{"formula": "H2O2 adsorbed on Co(0001)", "xc": "rev-vdW-DF2", "remark": "some starts fell apart, so it may be short-lived", "d_min(O–Co), adsorbate O to surface Co [Å]": 2.09, "longest intra-adsorbate O-H bond length [Å]": 0.99, "O–O bond length in the adsorbate [Å]": 1.50}
{"formula": "Co(CO)3(NO)_ad on the CoAl(110) facet terminated by both Al and Co and already bearing C2H5 at a surface density of 3.3 nm⁻²", "case": "simulation cell of 0.91 nm² in the surface plane", "xc": "rev-vdW-DF2", "d_min(O–Co), adsorbate O to surface Co [Å]": 2.17, "longest intra-adsorbate Co-C bond length [Å]": 2.09, "longest intra-adsorbate C-O bond length [Å]": 1.19, "Co–N bond length in the adsorbate [Å]": 1.88, "N–O bond length in the adsorbate [Å]": 1.52}